{"formula": "the reaction RuHF4* → RuF4* + H* on Al/Ru-terminated RuAl(110)", "xc": "r2SCAN+rVV10//rev-vdW-DF2", "remark": "the same calculation in rev-vdW-DF2 missed its lab check; the slab's lower magnetic state isn't used", "ETS − EIS, with the adsorbed reactant as initial state [eV]": 0.14}
{"formula": "elementary step CH3C(C)OH* + * → CH2C(C)OH* + H* on Ir(100)", "xc": "r2SCAN+rVV10//rev-vdW-DF2", "remark": "the same calculation in rev-vdW-DF2 missed its lab check", "ETS − EIS, with the adsorbed reactant as initial state [eV]": 0.92}
{"formula": "reaction Zr(cyclo[C(CH3)CHCCHCH])(MeCp)* → Zr(MeCp)* + cyclo[C(CH3)CHCCHCH]* on Al-terminated D023-ZrAl3(110)", "xc": "optB88-vdW//rev-vdW-DF2", "remark": "the same calculation in rev-vdW-DF2 missed its lab check; an adsorbate's ring lies on the surface, and has nearly left its metal; the saddle has no imaginary mode on a rigid slab; the barrier may be too low, as DFT didn't follow the whole path; DFT didn't follow the whole path", "ETS − EIS, with the adsorbed reactant as initial state [eV]": 1.09}
{"formula": "the reaction NH3* → NH2* + H* on Mo(110) precovered with 2.3 acac per nm²", "case": "1.75 nm² cell, acac: acetylacetonate", "xc": "optB88-vdW//rev-vdW-DF2", "remark": "the same calculation in rev-vdW-DF2 missed its lab check on clean surfaces' barriers; the layer has a lower arrangement that the search missed", "ETS − EIS, with the adsorbed reactant as initial state [eV]": 1.07}
{"formula": "reaction Si2Cl6* → 2 SiCl3* on Co/Si-terminated CoSi(100) precovered with 20.5 Co per nm²", "case": "1.17 nm² cell", "xc": "rev-vdW-DF2", "remark": "this method missed its lab check on clean surfaces' barriers; it may split as it lands; the path may rise further; only an estimate, as no saddle converged; further bonds break past the saddle", "ETS − EIS, with the adsorbed reactant as initial state [eV]": 0.00}
{"formula": "surface reaction AlHCl* → AlH* + Cl* over θ-CuAl2(101) (Al/Cu termination)", "xc": "rev-vdW-DF2", "remark": "this method missed its lab check", "ETS − EIS, with the adsorbed reactant as initial state [eV]": 0.37}
{"formula": "dissociation of adsorbed SiHCl3 into adsorbed SiHCl2 and Cl on the Si-terminated C54-TiSi2(111) surface precovered with 4.4 CH3CH(CH3)O/nm²", "case": "1.36 nm² cell", "xc": "optB88-vdW//rev-vdW-DF2", "remark": "the same calculation in rev-vdW-DF2 missed its lab check on clean surfaces' barriers; the surface itself rearranges; the layer rearranges into a lower form than its reference; the layer has a lower arrangement that the search missed; counts from the reactant's rearranged layer; the search may have missed a lower arrangement of the layer; the barrier may be too low, as DFT didn't follow the whole path; a lower path may have been missed", "ETS − EIS, with the adsorbed reactant as initial state [eV]": 1.62}
{"formula": "elementary step CH3C(CH2)OH* + * → CH3C(CH2)O* + H* on Pt(111)", "xc": "rev-vdW-DF2", "remark": "this method missed its lab check", "ETS − EIS, with the adsorbed reactant as initial state [eV]": 0.64, "transition-state energy relative to the gas-phase reactant [eV]": -0.87}
{"formula": "elementary step cyclo[C(CHCH2)CHCHCHCH]_ads → cyclo[C(CHCH2)CCHCHCH]_ads + H_ads at the Al-terminated NiAl(100) surface", "xc": "RPBE//rev-vdW-DF2", "ETS − EIS, with the adsorbed reactant as initial state [eV]": 1.98}
{"formula": "the reaction SiIN(CH3)2* → N(CH3)2* + SiI* on Si/Ti-terminated Ti5Si3(0001)", "xc": "rev-vdW-DF2", "remark": "this method missed its lab check; the program warned about an electronic state", "ETS − EIS, with the adsorbed reactant as initial state [eV]": 1.12}
{"formula": "the reaction SiH3N(CH3)2* → N(CH3)2* + SiH3* on Ni-terminated δ-Ni2Si(100) (axes b < a < c) precovered with 2.9 CH2CHCH2 per nm²", "case": "1.05 nm² cell", "xc": "r2SCAN+rVV10//rev-vdW-DF2", "remark": "the same calculation in rev-vdW-DF2 missed its lab check on clean surfaces' barriers; the layer rearranges into a higher form than its reference, and a lower one may exist; it may split as it lands; the barrier may be too high, as the path starts above the reactants' lowest state", "ETS − EIS, with the adsorbed reactant as initial state [eV]": 0.97}
{"formula": "the reaction cyclo[C(C(CH)(CH3))CHCHC(CH3)(O)CHCH]* → cyclo[C(C(CH)(CH3))CCHC(CH3)(O)CHCH]* + H* on Ru(10-11)", "xc": "RPBE//rev-vdW-DF2", "ETS − EIS, with the adsorbed reactant as initial state [eV]": 0.36}
{"formula": "elementary step CHCHCCHCHCHCCH* + * → CHCHCCHCHCHCC* + H* on Rh(100)", "xc": "RPBE//rev-vdW-DF2", "ETS − EIS, with the adsorbed reactant as initial state [eV]": 0.90}
{"formula": "adsorbed acetylacetonate decomposing to CH3C(O)CC(CH3)O* + H* on an Co/Si-terminated CoSi2(110) slab", "case": "acac: acetylacetonate", "xc": "rev-vdW-DF2", "remark": "this method missed its lab check", "ETS − EIS, with the adsorbed reactant as initial state [eV]": 0.66}
{"formula": "the reaction Ti(C2H5)CpCl2* → TiCpCl2* + C2H5* on Al-terminated γ-TiAl(110)", "xc": "RPBE//rev-vdW-DF2", "remark": "may include the slab's own magnetism; the program warned about an electronic state", "ETS − EIS, with the adsorbed reactant as initial state [eV]": 0.58}
{"formula": "the reaction Hf(NH2)Cp2Cl* → HfCp2(NH)Cl* + H* on Hf/N-terminated HfN(100)", "xc": "optB88-vdW//rev-vdW-DF2", "remark": "the same calculation in rev-vdW-DF2 missed its lab check", "ETS − EIS, with the adsorbed reactant as initial state [eV]": 1.54}